reaction Ru(tmm)(CO)3* + O* → Ru(CO)3* + CH2C(CH2)CH2O* on Ru(10-11), tmm: trimethylenemethane | harmonic transition-state theory on optB88-vdW//rev-vdW-DF2 (remark: the same calculation in rev-vdW-DF2 missed its lab check on barriers; a ligand is bound by another atom than usual; only an estimate, as no saddle converged) | common logarithm of the rate constant of the back reaction in s⁻¹ per site, at 300 °C and unit coverages: 3.0
H2O* + Cl* → HCl* + OH* on Mo(110) (5.3 Cl/nm² precoverage), slab cell with a surface area of 1.12 nm² | harmonic transition-state theory on r²SCAN+rVV10//rev-vdW-DF2 (remark: the same calculation in rev-vdW-DF2 missed its lab check on clean surfaces' barriers; an adsorbed state may be short-lived; the saddle has no imaginary mode on a rigid slab; the layer rearranges into a higher form than its reference, and a lower one may exist) | common logarithm of the rate constant of the back reaction in s⁻¹ per site, at 300 °C and unit coverages: 10.2